HSE06-D3(BJ)//r2SCAN+rVV10 with a ωB97M-V cluster correction run on otherwise Cl-terminated Si(001)-(2×1), reaction NH3(g) → NH2* + H* (dissociative adsorption) at the two atoms of one dimer (bare Si and bare Si), 2.36 nm² supercell (remark: r2SCAN+rVV10 missed its lab check on barriers) finished: E(TS) − E(adsorbed reactants) = 1.30 eV, energy of the transition state with respect to the infinitely separated reactants = -0.73 eV, reverse barrier = 1.95 eV
r2SCAN run on silicon dioxide, PKA on the O sublattice, low-quartz structure, supercell of 180 atoms at 0 K, struck atom bound to 2 Si and launched with 22.6 eV along [0.45 0.55 -1 -0.62], 48° from the vector to a bonded atom, O at forward distance 4.5 Å and lateral offset 0.6 Å, one simulation (remark: not checked against measurements) finished: excess energy of the relaxed damaged cell over the undamaged cell = 7.48 eV
r2SCAN run on Au in Fm-3m, Mn migration by the vacancy mechanism, path: the lowest for long-range travel, on Au's site, paired with a vacancy of Au (remark: a rival form or path lies close; the same calculation in PBEsol missed its lab check) finished: minimum eigenvalue of ΔPij = Pij(saddle) − ⟨Pij(ground state)⟩, averaged over orientations, P being the elastic dipole tensor (positive for expansion) = 1.5 eV, ΔP2 (ΔP1 ≤ ΔP2 ≤ ΔP3), principal values of the saddle-point elastic dipole minus the orientation-averaged ground-state dipole, positive = expansive = 1.7 eV, highest principal value of the activation elastic dipole tensor (saddle point minus orientation-averaged ground state, positive for expansion) = 6.3 eV
ωB97M-V//PBE0-D3(BJ) run on gas-phase reaction [Bi(OH)3]2 → 2 Bi(OH)3 (remark: not checked against measurements) finished: Δ_dissH(298 K) = 88.9 kJ/mol, reaction Gibbs free energy at 298 K and 1 bar = 33 kJ/mol, reaction Gibbs free energy at 500 K and 1 bar = -7 kJ/mol, reaction Gibbs free energy at 700 K and 1 bar = -47 kJ/mol
DD-r2SCAN run on monoclinic zirconium oxide, point defect Mo_Zr, total magnetization (μB): 0 for q = +2, 1 for q = +1 finished: ΔQ in the one-dimensional configuration coordinate diagram (+2/+1) = 1.61 amu^½ Å, maximum atomic displacement between charge states +2 and +1 = 0.15 Å
ωB97M-V//ωB97X-D3(BJ) run on reactant complex (RC) for the abstraction CoCl2(g) + CH3(g) → CoCl(g) + CH3Cl(g), in the S = 1 spin state (remark: not checked against measurements; spin-contaminated) finished: ΔH_298 with respect to the isolated reactants = -92.3 kJ/mol
ωB97M-V//ωB97X-D3(BJ) run on gas-phase DEA reaction HCNH + e⁻ → HNC + H⁻, parent molecule: iminomethyl radical (remark: not checked against measurements) finished: thermochemical onset at 0 K = 0.55 eV
r2SCAN+rVV10//rev-vdW-DF2 run on Mo(321): cyclo[CCHCH(O)CHCH]* → cyclo[CCCH(O)CHCH]* + H* (remark: the same calculation in rev-vdW-DF2 missed its lab check) finished: activation energy (Ea) relative to the adsorbed reactant state = 0.32 eV
rev-vdW-DF2//r2SCAN+rVV10 run on BCl3 adsorbed on aminated monoclinic HfO2(001), with 3.8 bridging NH2 and 3.8 bridging OH per nm², coverage 0.95 per nm², intact (remark: not checked against measurements; the surface is metastable, as it has a lower form) finished: Ead (negative values indicate attraction to the surface) = -1.38 eV
harmonic transition-state theory on RPBE//rev-vdW-DF2 run on surface reaction CoF(ads) → Co(ads) + F(ads) on Co(0001) finished: log10 of the rate constant of the forward reaction in s⁻¹ at 200 °C = 2.6, log10 of the rate constant of the forward reaction in s⁻¹ at 300 °C = 4.3, log10 of the rate constant of the forward reaction in s⁻¹ at 400 °C = 5.5, log10 of the reverse rate coefficient in s⁻¹ per surface site at 300 °C, for unit coverages of the reacting species = 10.1
rev-vdW-DF2 run on Co(CO)3(NO) adsorbed on Ir(111), with a quarter layer of O in fcc hollows (2×2), coverage 0.98 per nm², reacted: split into CoC2NO3 (on Ir) and CO (on Ir and O), 1 Co-C bond opened and 1 Co-O bond formed (remark: not checked against measurements; other products may be lower) finished: reactive chemisorption energy, gas-phase reference (negative = exothermic) = -2.60 eV
PBEsol ΔSCF on r2SCAN+rVV10 geometries run on Ge(100)-p(2×2) (clean, buckled dimers), N atom (in C2H6N; bonded to 2 C, and to Ge of the surface) of the adsorbed product of the step SiMe3(NMe2) → SiMe3* + NMe2*, adsorption density 0.78 nm⁻² (remark: its lab check passed, but had no case like this; the product may have lower forms) finished: N 1s BE (vs. E_vac of the adsorbate-free surface, one-point calibration to experiment) = 402.63 eV
optB88-vdW//rev-vdW-DF2 run on surface reaction CH2CH(CH2)O(ads) + O(ads) → CH2CH(CH)O(ads) + OH(ads) on Rh(211) (remark: not checked against measurements) finished: reaction energy at infinite separation of the adsorbed species = -0.44 eV
PBEsol ΔSCF on r2SCAN+rVV10 geometries run on bare Pnma-NiSi(010) (shortest cell edge along b), surface Ni atom (bonded to 4 Si, and to 2 C of the adsorbate; 0.2 Å above the adsorbate-free surface's top heavy atom) beside intact adsorbed acetylacetone (enol), adsorption density 0.89 nm⁻² (remark: its lab check passed, but had no case like this; the thin slab distorts; the surface is metastable, as it has a lower form; its calibration, in a metal, may not carry over) finished: Ni 2p3/2 core-level binding energy relative to EF (calibrated against one experimental peak) = 852.99 eV
PBE0-D3(BJ)//ωB97X-D3(BJ) run on gas-phase dissociative ionization e⁻ + BBr3(OMe2) → BBr2(OMe2)⁺ + Br + 2 e⁻ (remark: not checked against measurements) finished: thermochemical onset at 0 K = 9.40 eV
LAK on r2SCAN geometries run on hexagonal ZnO (P63mc) with Be substituting for 2.78% of the Zn atoms (1.2×10²¹ cm⁻³), periodic charge-neutral doping, pristine r2SCAN lattice constants, SOC not included (remark: not checked against measurements) finished: rms electron–impurity matrix element times supercell volume at momentum transfer 0.60 Å⁻¹, 1.05 eV from the band edge = 37 eV Å³
PBEsol (partly with r2SCAN force constants) + T-matrix and Boltzmann transport run on BN in F-43m, interstitial O, charge +1, 1 unpaired electron, no free-carrier scattering, 1e20 defects/cm³ (remark: the same calculation in r2SCAN missed its lab check on dopants that give free carriers; the defect's scattering is probably a little low; leaves out scattering by the defect's spin or reorientation; from a small supercell, whose images affect the defect strongly) finished: average rate of phonon scattering by defects at 3 THz from bond-stiffness changes alone = 0.11 ns⁻¹, average rate of phonon scattering by defects at 4 THz from bond-stiffness changes alone = 0.38 ns⁻¹, average rate of phonon scattering by defects at 6 THz from bond-stiffness changes alone = 2.5 ns⁻¹, average rate of phonon scattering by defects at 8 THz from bond-stiffness changes alone = 12 ns⁻¹, average rate of phonon scattering by defects at 12 THz from bond-stiffness changes alone = 96 ns⁻¹, average rate of phonon scattering by defects at 16 THz from bond-stiffness changes alone = 81 ns⁻¹
rev-vdW-DF2 run on an adlayer of dmbd on Ru(0001), 1.59 nm² cell, dmbd: 2,3-dimethylbutadiene (remark: a forced packing, past saturation) finished: electron work function at a surface coverage of 3.8 nm⁻² = 3.46 eV, average Bader charge per adsorbate at a coverage of 3.8 nm⁻² = -0.56 e, electron work function at a surface coverage of 4.4 nm⁻² = 3.48 eV, average Bader charge per adsorbate at a coverage of 4.4 nm⁻² = -0.54 e
r2SCAN+rVV10 run on amorphous TiO2 with 4.1 OH per 100 Å² of surface, reaction C4H10O3P* + H2 → BuPO3H2 + H* at a full inhibitor layer of butylphosphonic acid (bound by BuPO3H2 + OH* → PC4H10O3* + H2O; 3.4 per nm²), 1.46 nm² supercell (remark: this method missed its lab check on layers' densities and losses; one patch of a glass that a learned potential made) finished: ΔE, separated reactants → adsorbed products = 1.83 eV, reaction energy from the separated reactants to the separated products = 3.42 eV, energy required to desorb the gaseous product = 1.58 eV
LAK on r2SCAN geometries run on amorphous oxide of Ga and Zn in the atomic ratio 2:1, Ga atom (with a share of the trapped electrons; neighbours O at 1.91, 1.92 and 1.94 Å; nearest metal Ga at 2.40 Å; 2.02 Å from the defect) at an O vacancy holding one H (charge -1; as H on metal; the missing O was bonded to 2 Ga and 1 Zn; nearest metals Ga at 1.3 Å, Ga at 2.0 Å, Zn at 2.1 Å, Ga at 3.1 Å and Ga at 3.3 Å) (remark: such values missed their lab check; a learned potential made the glass; metals trap two of the electrons, and in HSE06 such forms are almost never as stable as charge +1) finished: ⁷¹Ga quadrupole coupling C_Q (eQV_zz/h) = -19.4 MHz, asymmetry parameter η of the electric field gradient tensor = 0.54
r2SCAN+rVV10 run on a free-standing (101) film of 3 cation layers cut from tetragonal (P42/nmc) Hf0.5Zr0.5O2, indexed on a 3.6 × 3.6 × 5.2 Å cell, Hf and Zr in alternate planes, bare (remark: not checked against measurements; it may have no barrier to the lower form; only metastable) finished: ⟨M–O⟩ bond length of 3-coordinated O at the higher-vacuum-level termination = 2.23 Å, average Bader charge of 3-fold cation-coordinated oxygen at the higher-vacuum-level surface = -1.34 e, ⟨M–O⟩ bond length of 4-coordinated O at the higher-vacuum-level termination = 2.20 Å, average Bader charge of 4-fold cation-coordinated oxygen at the higher-vacuum-level surface = -1.34 e
harmonic transition-state theory on optB88-vdW//rev-vdW-DF2 run on reaction Ti(N(CH3)2)2Cl* + Al(CH3)3Cl* → Ti(N(CH3)2)2(CH3)Cl* + Al(CH3)2Cl* on Al-terminated Al3Ti(110) (remark: the same calculation in rev-vdW-DF2 missed its lab check on barriers; an adsorbate has partly split) finished: log10 of the reverse rate coefficient in s⁻¹ per surface site at 300 °C, for unit coverages of the reacting species = 3.1
r2SCAN run on a-SiO2/a-InGaZnO4 interface with a nearby oxygen vacancy, site with 1 In, 1 Si and 1 Zn neighbors in amorphous InGaZnO4, 0.7 Å away from interface 2 (remark: one site in one model; one charge is only metastable; a lower structure may be missing; the same calculation in HSE06 missed its lab check) finished: (+2/+1) charge transition level above the a-InGaZnO4 VBM = 3.74 eV
r2SCAN-D4/SMD//B3LYP-D4 run on aqueous cleavage of the Si-O bond of Si((CH2)3NH2)(OH)2-OSiH3 (a cluster model of a low-k film or a silane's monolayer) by water, in neat water with 3 additional explicit waters, associative route (remark: this method missed its lab check) finished: effective activation Gibbs energy at 25 °C (maximum rise above the lowest preceding minimum, reactants included) = 64.1 kJ/mol, log10 of the Eyring rate constant per bond (s⁻¹) in pure water at 25 °C = 1.6
r2SCAN run on an extra H atom in amorphous Ta50N32O18, in one cell, at the most stable site, with nearby atoms Ta 2.00, Ta 2.03, Ta 2.03 Å away (remark: a learned potential made the glass) finished: atoms-in-molecules (AIM) net charge on the H atom = -0.49 e, estimated hydrogen partial volume v_H = 1.3 Å^3, maximum atomic displacement in the host (occurring for N) = 0.06 Å
r2SCAN run on amorphous multicomponent oxide with In, Ga and Zn cations in a mole ratio of 1:1:2, O atom (bonded to 2 In and 2 Zn at 2.06 to 2.17 Å), undefected host, quenched structure no. 2 (remark: such values missed their lab check; a learned potential made the glass; the sign means little, as η is near 1) finished: C_Q (e²qQ/h) of ¹⁷O = -2.88 MHz, asymmetry parameter η of the electric field gradient tensor = 0.98
CCSD(T)//ωB97X-D3(BJ) run on gaseous GeH, name: germylidyne radical (remark: not checked against measurements) finished: ionization energy without geometry relaxation = 7.77 eV, ionization energy (adiabatic) = 7.77 eV, EA_v = 1.14 eV, EA (adiabatic) = 1.16 eV, E(neutral) − E(anion) at the anion's equilibrium geometry = 1.15 eV
HSE06 on r2SCAN geometries run on amorphous InGaZnO4 (cooled at 3 K/ps), O atom (bonded to 1 In, 1 Ga and 1 Zn at 1.80 to 2.02 Å), defect-free, quenched sample 5 (remark: such values missed their lab check; a learned potential made the glass) finished: C_Q (e²qQ/h) of ¹⁷O = 5.70 MHz
CCSD(T)//PBE0-D3(BJ) run on the gas-phase reaction ZrCp2Me2 + NH3 → ZrCpMe2(NH2) + CpH (remark: not checked against measurements; the barrier from the reactants' complex may be much higher) finished: enthalpy of activation, ΔH‡, at T = 298 K for a single step, with separated reactants as the zero of enthalpy = 158.0 kJ/mol
r2SCAN + T-matrix and Boltzmann transport run on α-Al2O3 in R-3c, Be on Al's site, charge -1, Be relaxed off the site, no free-carrier scattering, 1e20 defects/cm³ (remark: this method missed its lab check on dopants that give free carriers) finished: mode-averaged phonon scattering rate at 2 THz due solely to defect-induced mass disorder = 0.030 ns⁻¹, mode-averaged phonon scattering rate at 3 THz due solely to defect-induced mass disorder = 0.15 ns⁻¹, mode-averaged phonon scattering rate at 4 THz due solely to defect-induced mass disorder = 0.49 ns⁻¹, mode-averaged phonon scattering rate at 6 THz due solely to defect-induced mass disorder = 2.8 ns⁻¹, mode-averaged phonon scattering rate at 8 THz due solely to defect-induced mass disorder = 12 ns⁻¹, mode-averaged phonon scattering rate at 12 THz due solely to defect-induced mass disorder = 20 ns⁻¹
r2SCAN+rVV10//rev-vdW-DF2 run on SiN(CH3)2* + H* → HN(CH3)2* + Si* on TaSi2 (10-12), Si-terminated surface (remark: the same calculation in rev-vdW-DF2 missed its lab check; the saddle is only one stage's, and another may be higher; DFT didn't follow the whole path) finished: activation barrier with respect to the separately adsorbed reactants = 1.60 eV
rev-vdW-DF2//r2SCAN+rVV10 run on otherwise H-covered 4H-SiC(0001) with bilayer steps, reaction SiH2Cl* + H* → SiH2* + HCl(g) (elimination from an adsorbed fragment; the group's Cl leaves with the other site's H) at an atom of a step's edge and the lower terrace's nearest (C-SiH2Cl and Si-H), 2.62 nm² cell (remark: not checked against measurements; the reference surface relaxed to a lower form) finished: activation energy barrier (Ea) = 2.26 eV, reverse barrier from the adsorbed products = 1.00 eV